Relaxed structures from a DFT study of interstitial O near the interface of monoclinic HfO2(001) on amorphous SiO2

They can include metastable forms and reference structures, such as a clean host or a free molecule. Learned potentials proposed many of the starting structures, and made any amorphous part.

A periodic cell (Hf50O179Si39, charge +2), relaxed in HSE06:
268
Lattice="11.4649 0 0 0.1224 11.5557 0 0 0 26.6217" pbc="T T T"
O 10.541 1.832 0.119
O 0.549 4.104 0.099
O 2.888 8.66 0.132
O 7.931 8.783 0.082
O 3.516 11.372 0.129
O 6.199 4.62 0.272
O 1.212 6.784 0.267
O 9.647 5.347 0.441
O 0.601 9.342 0.517
O 2.815 2.31 0.57
O 7.465 0.252 0.663
Hf 5.71 11.396 0.689
O 5.439 6.706 0.978
Hf 10.034 9.025 0.97
Hf 3.226 6.738 1.11
Hf 0.792 2.231 1.258
Hf 7.952 4.538 1.324
Hf 9.162 0.768 1.408
Hf 4.626 3.147 1.533
Hf 0.078 5.567 1.609
Hf 2.424 10.119 1.578
Hf 6.904 8.027 1.732
O 1.217 0.319 1.795
O 8.334 2.7 1.763
O 3.564 4.853 1.802
O 5.836 9.674 1.846
O 10.61 7.347 2.022
O 5.431 1.407 2.421
O 10.131 10.665 2.413
O 7.777 6.152 2.497
O 0.879 3.785 2.585
O 3.295 8.319 2.584
O 10.821 1.724 2.742
O 6.297 3.98 2.748
O 8.589 8.656 2.723
O 1.703 6.27 2.772
O 3.871 10.916 2.819
O 10.236 5.067 3.157
O 8.161 0.568 3.283
O 3.507 2.815 3.255
O 1.259 9.725 3.272
O 5.891 7.561 3.458
Hf 7.127 2.268 3.707
Hf 0.341 11.545 3.685
Hf 2.582 4.599 3.763
Hf 9.496 6.963 3.76
Hf 4.841 9.322 3.784
Hf 3.97 0.997 4.099
Hf 8.667 10.315 4.133
Hf 10.841 3.32 4.194
Hf 6.299 5.656 4.205
Hf 1.764 7.938 4.178
O 1.935 0.758 4.435
O 6.653 10.024 4.445
O 8.835 3.031 4.495
O 4.311 5.361 4.472
O 11.238 7.508 4.581
O 5.872 1.311 5.058
O 1.296 3.619 5.126
O 8.209 5.927 5.121
O 10.551 10.55 5.057
O 3.644 8.247 5.17
O 11.149 1.468 5.339
O 6.592 3.779 5.361
O 2.063 6.06 5.396
O 8.964 8.379 5.364
O 4.39 10.713 5.366
O 3.592 2.03 5.916
O 10.482 4.397 5.935
O 1.359 8.963 5.924
O 8.28 11.289 5.926
O 5.944 6.583 6.031
Hf 1.589 1.721 6.326
Hf 6.285 10.946 6.333
Hf 8.47 4.046 6.367
Hf 3.92 6.342 6.404
Hf 10.846 8.609 6.378
Hf 9.904 0.412 6.75
Hf 5.317 2.742 6.752
Hf 0.76 5.053 6.829
Hf 7.693 7.335 6.818
Hf 3.106 9.645 6.789
O 8.968 2.23 7.131
O 4.365 4.524 7.142
O 6.71 9.108 7.097
O 2.14 11.431 7.055
O 11.322 6.851 7.249
O 6.201 1.027 7.669
O 1.642 3.335 7.723
O 10.875 10.258 7.655
O 8.563 5.636 7.767
O 3.997 7.936 7.773
O 4.782 10.496 7.943
O 0.099 1.268 7.953
O 7.01 3.605 7.985
O 2.441 5.895 8.035
O 9.346 8.177 8.025
O 8.823 0.07 8.521
O 4.277 2.421 8.541
O 2.003 9.284 8.515
O 11.143 4.691 8.611
O 6.662 7.021 8.67
Hf 7.907 1.86 8.926
Hf 1.087 11.1 8.907
Hf 3.321 4.195 9
Hf 5.663 8.792 8.969
Hf 10.224 6.503 9.094
Hf 4.693 0.584 9.316
Hf 0.152 2.881 9.403
Hf 9.374 9.811 9.391
Hf 7.091 5.194 9.465
Hf 2.486 7.537 9.49
O 2.699 0.251 9.672
O 7.383 9.533 9.726
O 9.631 2.425 9.87
O 5.088 4.878 9.867
O 0.525 7.073 9.939
O 11.258 10.128 10.213
O 6.584 0.84 10.264
O 2.019 3.177 10.312
O 8.964 5.366 10.392
O 4.431 7.73 10.393
O 7.335 3.283 10.535
O 5.134 10.224 10.525
O 0.46 0.986 10.557
O 2.836 5.6 10.644
O 9.692 7.92 10.71
O 4.31 1.618 11.071
O 2.115 8.813 11.115
O 8.968 10.941 11.14
O 11.248 3.857 11.254
O 6.712 6.099 11.501
Hf 2.311 1.205 11.553
Hf 9.212 3.609 11.607
Hf 7.056 10.459 11.622
Hf 4.705 5.906 11.654
Hf 0.112 8.237 11.73
Hf 6.122 2.192 11.817
Hf 3.86 9.455 11.924
Hf 10.752 11.525 11.857
Hf 1.549 4.588 12.055
O 3.016 11.126 12.335
Hf 8.393 7.021 12.407
O 7.505 8.748 12.361
O 5.003 3.856 12.5
O 1.46 6.861 12.595
O 11.004 9.819 12.713
O 9.63 1.649 12.799
O 7.207 0.666 12.886
O 2.539 2.886 12.855
O 7.61 3.063 13.046
O 4.014 7.673 12.99
O 9.333 4.94 13.085
O 5.452 10.511 13.097
O 0.695 0.644 13.157
O 10.467 7.06 13.158
O 3.275 5.371 13.286
O 4.78 1.6 13.596
Si 3.991 3.106 13.563
O 0.448 4.762 13.649
Si 2.719 6.869 13.609
Si 8.246 1.7 13.663
Si 10.571 5.578 13.937
Si 5.035 0.057 14.255
O 1.612 9.829 14.271
O 8.033 6.917 14.357
Si 0.832 11.284 14.486
O 3.886 3.499 15.076
O 2.328 7.418 15.074
O 10.789 11.008 15.059
O 3.918 11.064 15.082
O 8.2 1.684 15.279
O 6.139 0.267 15.395
O 10.404 5.409 15.529
Si 1.629 8.808 15.545
O 8.983 9.069 15.53
O 1.514 0.418 15.728
Si 8.194 7.656 15.769
O 11.548 8.635 15.944
Si 10.357 9.748 16.002
Si 6.891 1.401 16.252
Si 2.902 11.143 16.321
O 6.008 2.76 16.44
O 6.74 7.922 16.388
Si 4.612 3.599 16.505
O 2.454 9.616 16.691
O 4.764 5.183 16.763
O 8.949 6.841 16.974
Si 10.209 5.84 17.071
O 3.553 2.992 17.547
O 10.22 10.28 17.5
O 3.425 0.345 17.575
O 11.523 6.609 17.611
O 4.541 7.737 17.615
O 7.203 0.789 17.71
Si 6.047 8.345 17.767
Si 4.143 6.184 17.883
O 6.285 9.927 17.903
O 2.556 6.038 18.02
O 10.012 4.622 18.159
Si 3.092 1.71 18.392
O 1.518 1.72 18.706
Si 7.034 11.096 18.732
Si 1.164 6.366 18.752
Si 10.065 10.568 19.065
O 6.611 7.685 19.15
O 4.856 5.704 19.251
O 10.763 0.35 19.416
O 8.473 10.688 19.372
Si 10.709 4.341 19.624
O 3.987 1.739 19.72
O 0.656 5.134 19.666
O 1.323 7.678 19.664
Si 0.388 1.453 19.835
O 10.75 9.374 19.927
O 5.984 11.424 19.912
O 11.003 2.806 19.985
Si 6.076 6.428 20.004
O 7.291 5.401 20.221
Si 0.725 8.899 20.499
O 1.828 10.096 20.468
Si 4.825 0.798 20.715
O 9.76 4.861 20.83
O 1.178 0.982 21.195
Si 8.294 5.035 21.427
O 5.452 6.822 21.461
O 5.804 1.725 21.597
Si 2.202 11.229 21.573
O 3.803 11.542 21.566
O 7.725 3.656 22.121
O 5.167 4.198 22.052
O 0.539 8.479 22.065
Si 6.246 3.035 22.394
O 8.299 6.295 22.483
Si 5.05 5.728 22.572
O 1.724 10.617 23.029
O 3.608 5.926 23.231
Si 0.764 9.342 23.401
O 6.1 5.861 23.799
Si 7.475 6.673 23.824
O 6.151 2.543 23.957
O 10.806 9.811 23.998
O 7.147 8.211 24.192
O 10.184 0.711 24.352
O 11.279 3.015 24.45
O 1.851 4.607 24.468
O 8.306 10.447 24.516
O 1.37 8.419 24.598
O 3.673 1.499 24.7
Si 3.316 5.229 24.661
O 10.899 5.569 24.762
Si 9.837 10.783 24.81
Si 4.929 2.525 24.982
O 4.284 3.984 25.044
Si 0.43 4.361 25.093
O 8.319 6.076 25.071
Si 11.143 1.63 25.215
Si 7.296 9.422 25.26
O 1.19 1.113 25.686
Si 9.781 6.269 25.673
O 5.974 10.205 25.723
O 3.489 6.238 25.862
Si 2.811 1.132 26.01
O 10.228 7.758 26.004
Si 1.394 8.267 26.185
O 9.967 10.778 26.442
O 5.377 2.035 26.495
O 6.105 5.998 26.574

A periodic cell (Hf50O179Si39, charge +1, net moment 1 μB), relaxed in HSE06:
268
Lattice="11.4649 0 0 0.1224 11.5557 0 0 0 26.6217" pbc="T T T"
O 6.088 6.847 0.015
O 10.527 1.847 0.129
O 0.552 4.104 0.089
O 2.843 8.628 0.109
O 8.009 8.891 0.11
O 3.475 11.333 0.104
O 1.143 6.779 0.241
O 6.191 4.189 0.352
O 2.815 2.308 0.542
O 9.634 5.313 0.481
O 0.585 9.355 0.504
O 7.471 0.251 0.646
Hf 5.709 11.399 0.695
O 5.198 7.157 0.912
Hf 10.028 9.044 0.974
Hf 3.093 6.711 1.104
Hf 0.809 2.224 1.246
Hf 7.805 4.464 1.28
Hf 9.148 0.78 1.418
Hf 4.753 3.184 1.415
Hf 11.482 5.542 1.611
Hf 2.424 10.11 1.56
Hf 6.944 8.018 1.699
O 1.22 0.312 1.796
O 8.34 2.667 1.835
O 3.649 4.894 1.817
O 5.892 9.698 1.887
O 10.6 7.348 2.021
O 5.478 1.438 2.382
O 7.745 6.166 2.45
O 10.14 10.673 2.413
O 0.885 3.779 2.572
O 3.27 8.318 2.578
O 8.601 8.669 2.739
O 10.84 1.723 2.754
O 6.329 3.999 2.85
O 1.685 6.255 2.755
O 3.889 10.927 2.785
O 3.543 2.83 3.243
O 10.274 5.087 3.221
O 8.159 0.547 3.296
O 1.258 9.724 3.269
O 5.905 7.553 3.462
Hf 7.155 2.272 3.718
Hf 2.626 4.578 3.729
Hf 0.351 11.543 3.677
Hf 9.491 6.966 3.75
Hf 4.862 9.318 3.756
Hf 3.983 1.027 4.054
Hf 8.672 10.31 4.133
Hf 10.861 3.317 4.192
Hf 6.313 5.671 4.198
Hf 1.768 7.933 4.167
O 1.95 0.763 4.426
O 8.864 3.012 4.532
O 4.322 5.362 4.498
O 6.664 10.007 4.471
O 11.234 7.526 4.576
O 5.871 1.3 5.049
O 1.315 3.615 5.118
O 8.215 5.923 5.121
O 10.555 10.548 5.061
O 3.65 8.239 5.161
O 11.166 1.459 5.349
O 6.616 3.765 5.404
O 2.064 6.063 5.393
O 8.967 8.373 5.379
O 4.392 10.703 5.352
O 3.607 2.029 5.909
O 1.367 8.964 5.919
O 8.285 11.293 5.937
O 10.502 4.384 5.955
O 5.954 6.588 6.051
Hf 1.608 1.721 6.31
Hf 6.284 10.948 6.319
Hf 8.486 4.041 6.373
Hf 3.928 6.342 6.392
Hf 10.854 8.608 6.368
Hf 9.913 0.41 6.742
Hf 5.325 2.74 6.742
Hf 0.775 5.052 6.811
Hf 7.699 7.337 6.814
Hf 3.119 9.644 6.765
O 6.722 9.112 7.111
O 2.149 11.429 7.052
O 8.984 2.228 7.151
O 4.373 4.522 7.15
O 11.327 6.848 7.245
O 6.211 1.032 7.671
O 1.654 3.338 7.721
O 10.884 10.26 7.655
O 8.573 5.642 7.774
O 4.006 7.942 7.771
O 4.788 10.502 7.939
O 0.112 1.269 7.957
O 7.027 3.606 8.006
O 2.451 5.901 8.035
O 9.359 8.178 8.034
O 8.833 0.068 8.527
O 4.282 2.419 8.545
O 2.01 9.284 8.508
O 11.157 4.692 8.618
O 6.671 7.022 8.683
Hf 7.916 1.858 8.926
Hf 1.096 11.097 8.895
Hf 3.328 4.195 8.99
Hf 5.671 8.793 8.96
Hf 10.234 6.499 9.085
Hf 4.703 0.585 9.306
Hf 0.161 2.88 9.393
Hf 9.38 9.813 9.381
Hf 7.101 5.193 9.459
Hf 2.493 7.54 9.473
O 2.709 0.245 9.674
O 7.392 9.528 9.734
O 9.642 2.421 9.881
O 5.097 4.878 9.87
O 0.532 7.083 9.932
O 11.262 10.124 10.21
O 6.59 0.835 10.266
O 2.025 3.172 10.312
O 8.97 5.364 10.398
O 4.433 7.727 10.395
O 7.343 3.28 10.544
O 5.141 10.22 10.522
O 0.469 0.982 10.555
O 2.838 5.595 10.639
O 9.697 7.91 10.723
O 4.319 1.613 11.074
O 2.117 8.82 11.109
O 8.973 10.94 11.144
O 11.255 3.857 11.257
Hf 2.32 1.202 11.544
O 6.718 6.103 11.513
Hf 9.22 3.61 11.604
Hf 4.711 5.91 11.643
Hf 7.063 10.452 11.618
Hf 0.117 8.239 11.72
Hf 6.13 2.19 11.812
Hf 10.758 11.525 11.845
Hf 3.859 9.456 11.913
Hf 1.555 4.585 12.044
O 3.022 11.127 12.345
Hf 8.405 7.02 12.401
O 7.517 8.747 12.373
O 5.01 3.852 12.497
O 1.464 6.861 12.581
O 11.015 9.824 12.711
O 9.636 1.644 12.804
O 7.209 0.663 12.888
O 2.543 2.884 12.853
O 4.01 7.687 12.998
O 7.616 3.061 13.052
O 9.345 4.938 13.088
O 5.457 10.506 13.094
O 0.697 0.644 13.154
O 10.478 7.062 13.17
O 3.283 5.377 13.278
O 4.781 1.596 13.602
Si 3.997 3.103 13.554
Si 2.717 6.871 13.599
Si 8.25 1.696 13.661
O 0.464 4.767 13.652
Si 10.582 5.576 13.938
Si 5.034 0.05 14.247
O 1.605 9.819 14.27
O 8.051 6.917 14.364
Si 0.827 11.276 14.474
O 3.896 3.512 15.065
O 2.307 7.404 15.069
O 10.782 11.011 15.052
O 3.919 11.054 15.079
O 8.2 1.675 15.28
O 6.136 0.254 15.393
O 10.406 5.389 15.532
Si 1.616 8.797 15.541
O 8.97 9.084 15.542
O 1.509 0.403 15.722
Si 8.208 7.654 15.773
O 11.536 8.643 15.955
Si 10.348 9.761 16.002
Si 6.889 1.389 16.246
Si 2.897 11.125 16.31
O 6.002 2.744 16.442
O 6.754 7.885 16.41
Si 4.609 3.587 16.499
O 2.454 9.598 16.684
O 4.774 5.164 16.782
O 8.989 6.861 16.978
Si 10.231 5.838 17.07
O 3.533 2.973 17.521
O 10.213 10.314 17.494
O 3.41 0.327 17.57
O 0.103 6.583 17.587
O 4.552 7.718 17.634
O 7.202 0.779 17.706
Si 6.058 8.328 17.781
Si 4.167 6.163 17.91
O 6.295 9.912 17.891
O 2.583 6.009 18.065
O 10.014 4.645 18.183
Si 3.072 1.696 18.374
O 1.497 1.712 18.689
Si 7.027 11.087 18.725
Si 1.181 6.365 18.76
Si 10.057 10.58 19.062
O 6.617 7.692 19.177
O 4.897 5.687 19.267
O 10.741 0.366 19.431
O 8.464 10.685 19.374
O 1.33 7.698 19.641
O 3.964 1.733 19.7
Si 10.706 4.359 19.651
O 0.65 5.159 19.694
Si 0.38 1.461 19.836
O 10.751 9.38 19.905
O 5.96 11.409 19.891
O 11.008 2.821 19.988
Si 6.09 6.436 20.042
O 7.317 5.431 20.279
Si 0.726 8.913 20.484
O 1.825 10.113 20.454
Si 4.816 0.801 20.693
O 9.766 4.863 20.868
O 1.18 0.993 21.189
O 5.812 1.749 21.525
Si 8.305 5.031 21.488
O 5.44 6.833 21.484
Si 2.199 11.237 21.572
O 3.801 11.551 21.559
O 0.531 8.487 22.043
O 7.732 3.637 22.141
O 5.19 4.215 22.056
Si 6.243 3.026 22.384
Si 5.046 5.736 22.602
O 8.313 6.259 22.574
O 1.712 10.615 23.015
O 3.595 5.903 23.242
Si 0.74 9.347 23.387
O 6.074 5.888 23.838
O 6.106 2.468 23.914
Si 7.467 6.662 23.901
O 10.779 9.823 23.965
O 7.201 8.218 24.231
O 10.178 0.725 24.34
O 11.258 3.008 24.448
O 1.801 4.614 24.423
O 8.296 10.487 24.508
O 3.573 1.454 24.617
O 1.332 8.416 24.578
Si 3.287 5.17 24.657
O 10.832 5.545 24.767
Si 9.832 10.801 24.805
Si 4.867 2.431 24.922
O 4.239 3.902 24.989
Si 0.397 4.361 25.088
Si 11.126 1.632 25.228
O 8.255 6.056 25.178
Si 7.322 9.45 25.285
O 1.163 1.105 25.705
Si 9.747 6.24 25.728
O 5.97 10.177 25.738
O 3.45 6.138 25.888
Si 2.8 1.114 25.998
O 10.211 7.737 26.015
Si 1.342 8.266 26.168
O 5.261 1.831 26.399
O 9.993 10.794 26.426

A periodic cell (Hf50O179Si39), relaxed in HSE06:
268
Lattice="11.4649 0 0 0.1224 11.5557 0 0 0 26.6217" pbc="T T T"
O 10.507 1.862 0.111
O 0.536 4.093 0.1
O 2.892 8.61 0.132
O 8.004 8.9 0.124
O 3.433 11.285 0.071
O 1.216 6.739 0.232
O 6.092 3.958 0.282
O 6.44 6.566 0.284
O 2.777 2.263 0.519
O 9.618 5.333 0.532
O 0.608 9.322 0.508
O 7.448 0.24 0.666
Hf 5.685 11.354 0.661
Hf 10.018 9.054 0.972
Hf 3.282 6.697 1.1
Hf 0.783 2.23 1.241
Hf 7.629 4.578 1.196
O 5.377 6.672 1.257
Hf 9.105 0.853 1.418
Hf 4.671 3.12 1.386
Hf 0.061 5.575 1.615
Hf 2.424 10.1 1.564
O 3.477 4.777 1.748
Hf 6.915 7.971 1.708
O 1.205 0.312 1.792
O 8.294 2.765 1.79
O 5.794 9.63 1.818
O 10.628 7.373 2.022
O 5.465 1.437 2.377
O 10.119 10.718 2.403
O 0.881 3.775 2.575
O 7.798 6.152 2.584
O 3.295 8.331 2.597
O 10.822 1.746 2.747
O 8.615 8.688 2.722
O 6.26 4.064 2.803
O 1.721 6.285 2.765
O 3.88 10.952 2.774
O 8.169 0.619 3.3
O 3.539 2.825 3.282
O 10.366 5.147 3.284
O 1.256 9.732 3.272
O 5.997 7.644 3.592
Hf 0.222 0 3.659
Hf 7.138 2.345 3.663
Hf 2.616 4.582 3.71
Hf 9.488 6.983 3.743
Hf 4.864 9.33 3.746
Hf 3.989 1.025 4.053
Hf 8.673 10.342 4.093
Hf 10.856 3.345 4.18
Hf 6.326 5.707 4.19
Hf 1.774 7.936 4.156
O 1.943 0.771 4.425
O 4.31 5.436 4.44
O 6.659 10.118 4.41
O 8.851 3.07 4.507
O 11.242 7.564 4.579
O 5.877 1.341 5.04
O 1.31 3.626 5.122
O 10.555 10.56 5.051
O 8.235 5.945 5.175
O 3.652 8.253 5.169
O 11.157 1.471 5.34
O 4.39 10.716 5.348
O 6.603 3.797 5.372
O 2.054 6.074 5.401
O 8.958 8.402 5.37
O 3.605 2.016 5.928
O 1.372 8.977 5.927
O 8.293 11.295 5.933
O 10.503 4.371 5.982
O 5.955 6.564 6.085
Hf 1.602 1.734 6.292
Hf 10.855 8.627 6.346
Hf 6.294 10.976 6.289
Hf 8.481 4.067 6.354
Hf 3.929 6.36 6.37
Hf 9.913 0.425 6.72
Hf 5.327 2.754 6.714
Hf 0.776 5.066 6.799
Hf 7.704 7.35 6.801
Hf 3.12 9.659 6.752
O 2.14 11.441 7.048
O 8.97 2.237 7.13
O 4.342 4.521 7.114
O 6.703 9.124 7.076
O 11.316 6.859 7.239
O 6.216 1.05 7.658
O 1.654 3.353 7.723
O 10.884 10.28 7.651
O 8.578 5.653 7.797
O 4.005 7.957 7.769
O 4.79 10.524 7.93
O 0.11 1.289 7.951
O 7.02 3.629 7.987
O 2.453 5.92 8.033
O 9.357 8.197 8.028
O 8.838 0.089 8.524
O 4.299 2.44 8.545
O 2.018 9.302 8.511
O 11.167 4.714 8.631
O 6.682 7.048 8.69
Hf 7.916 1.875 8.899
Hf 5.671 8.811 8.935
Hf 1.096 11.112 8.879
Hf 3.327 4.206 8.967
Hf 10.236 6.516 9.071
Hf 4.708 0.6 9.285
Hf 0.166 2.894 9.378
Hf 7.107 5.211 9.442
Hf 9.386 9.833 9.359
Hf 2.497 7.554 9.454
O 2.712 0.264 9.664
O 7.395 9.553 9.711
O 5.098 4.905 9.846
O 9.641 2.446 9.867
O 0.534 7.106 9.923
O 11.265 10.134 10.206
O 6.594 0.846 10.252
O 2.029 3.181 10.308
O 8.969 5.389 10.416
O 4.433 7.742 10.388
O 0.471 0.993 10.549
O 7.342 3.296 10.528
O 5.143 10.231 10.509
O 2.837 5.603 10.629
O 9.699 7.923 10.721
O 4.324 1.617 11.069
O 2.118 8.833 11.107
O 8.976 10.948 11.138
O 11.259 3.864 11.258
Hf 2.326 1.21 11.527
O 6.717 6.112 11.511
Hf 9.223 3.625 11.589
Hf 4.713 5.925 11.619
Hf 7.067 10.458 11.596
Hf 0.123 8.252 11.707
Hf 6.135 2.199 11.791
Hf 10.76 11.532 11.833
Hf 3.861 9.464 11.896
Hf 1.562 4.59 12.028
O 3.026 11.137 12.341
Hf 8.416 7.024 12.374
O 7.521 8.749 12.352
O 5.013 3.856 12.479
O 1.468 6.872 12.57
O 11.018 9.835 12.71
O 9.638 1.647 12.796
O 2.547 2.889 12.847
O 7.208 0.67 12.875
O 7.617 3.068 13.038
O 4.012 7.703 12.992
O 9.355 4.934 13.093
O 5.462 10.507 13.081
O 0.692 0.647 13.154
O 10.486 7.064 13.16
O 3.292 5.386 13.262
Si 4.004 3.108 13.537
O 4.784 1.6 13.597
Si 8.249 1.702 13.643
O 0.48 4.777 13.648
Si 2.723 6.878 13.583
Si 10.595 5.58 13.93
Si 5.036 0.051 14.229
O 1.606 9.814 14.263
O 8.067 6.925 14.351
Si 0.824 11.27 14.464
O 3.911 3.525 15.048
O 2.313 7.398 15.06
O 3.925 11.048 15.066
O 10.787 11.004 15.063
O 8.197 1.679 15.265
O 6.136 0.249 15.381
O 10.427 5.393 15.529
Si 1.62 8.788 15.529
O 8.969 9.085 15.563
O 1.512 0.395 15.713
Si 8.215 7.646 15.765
O 11.54 8.628 15.945
Si 10.358 9.751 16.009
Si 6.891 1.382 16.232
Si 2.901 11.115 16.294
O 5.999 2.733 16.443
O 6.758 7.857 16.406
Si 4.608 3.579 16.489
O 2.458 9.588 16.672
O 4.772 5.152 16.791
O 8.997 6.852 16.973
Si 10.243 5.835 17.067
O 3.521 2.957 17.495
O 10.247 10.291 17.509
O 3.414 0.311 17.559
O 0.11 6.583 17.596
O 4.561 7.706 17.641
O 7.214 0.764 17.688
Si 6.072 8.306 17.779
Si 4.172 6.152 17.92
O 6.317 9.89 17.88
O 2.588 6.003 18.082
O 10.024 4.642 18.184
Si 3.075 1.681 18.359
O 1.503 1.692 18.687
Si 7.04 11.073 18.71
Si 1.184 6.363 18.772
Si 10.071 10.566 19.074
O 6.631 7.671 19.175
O 4.908 5.674 19.273
O 10.748 0.357 19.443
O 8.475 10.676 19.366
O 3.979 1.726 19.677
Si 10.708 4.353 19.656
O 0.648 5.159 19.705
O 1.334 7.696 19.653
Si 0.391 1.45 19.842
O 10.757 9.373 19.932
O 5.966 11.395 19.868
O 11.023 2.814 19.981
Si 6.104 6.419 20.048
O 7.328 5.41 20.282
Si 0.736 8.908 20.508
O 1.832 10.111 20.458
Si 4.829 0.795 20.673
O 9.764 4.839 20.875
O 1.194 0.988 21.192
O 5.833 1.742 21.492
Si 8.305 5.011 21.506
O 5.456 6.821 21.486
O 3.817 11.547 21.541
Si 2.216 11.231 21.578
O 5.194 4.202 22.033
O 0.56 8.482 22.065
O 7.729 3.615 22.154
Si 6.234 3.009 22.383
Si 5.05 5.718 22.598
O 8.303 6.234 22.588
O 1.75 10.605 23.02
O 3.594 5.889 23.219
Si 0.774 9.341 23.415
O 6.068 5.848 23.841
O 6.057 2.432 23.897
Si 7.461 6.623 23.932
O 10.817 9.842 23.968
O 7.209 8.179 24.244
O 10.148 0.735 24.329
O 11.309 3.003 24.438
O 1.792 4.707 24.467
O 8.316 10.44 24.497
O 3.496 1.435 24.568
O 1.367 8.412 24.601
Si 3.305 5.191 24.661
O 10.806 5.526 24.79
Si 9.84 10.798 24.806
Si 4.807 2.389 24.898
O 4.188 3.865 24.952
Si 0.396 4.368 25.108
Si 11.114 1.629 25.217
O 8.258 5.988 25.181
Si 7.334 9.418 25.294
O 1.128 1.055 25.691
O 5.979 10.172 25.694
Si 9.734 6.223 25.768
O 3.578 6.183 25.857
Si 2.766 1.07 25.972
O 10.187 7.729 26.021
Si 1.396 8.231 26.196
O 5.159 1.715 26.35
O 10.007 10.799 26.42
